{"formula": "an isolated pair of neutral Cl and Bi atoms", "case": "lowest electronic state found, relative to the separate atoms", "xc": "scalar-relativistic MP2", "remark": "not checked against measurements; lacks spin-orbit coupling, which matters here", "pair interaction energy at an interatomic distance of 1 Å [eV]": 177.3, "pair interaction energy at an interatomic distance of 1.1 Å [eV]": 118.9, "pair interaction energy at an interatomic distance of 1.2 Å [eV]": 80.25, "pair interaction energy at an interatomic distance of 1.3 Å [eV]": 53.85, "pair interaction energy at an interatomic distance of 1.4 Å [eV]": 35.51, "pair interaction energy at an interatomic distance of 1.5 Å [eV]": 22.76}
{"formula": "gaseous NiCl2(NHMe2)", "case": "name: dichloro(dimethylamine)nickel", "xc": "ωB97M-V//ωB97X-D3(BJ)", "remark": "the singlet is spin-contaminated, so the true gap may differ much", "singlet energy relative to the triplet (without ZPE) [eV]": 0.44}
{"formula": "4H-SiC(0001) with a monolayer of H (one on each outermost Si atom)", "case": "etch step (*C)SiH3 + H(g) → *C• + SiH4(g) (H• breaking the last Si-C back bond, from the Si side; once the site has reacted with 2 H2), 0.98 nm² surface cell", "xc": "RPBE//r²SCAN+rVV10", "remark": "not checked against measurements; on the hexagonally stacked one of this polytype's two terraces", "reactant adsorption energy (negative if bound) [eV]": 0.06}
{"formula": "Hf(NEtMe)4 adsorbed on Ge(100)-(2×1), with one H on each dimer atom", "case": "coverage 0.39 per nm², intact", "xc": "RPBE-D3//r²SCAN+rVV10", "remark": "not checked against measurements", "adsorption energy, negative when adsorption is favourable [eV]": -0.69}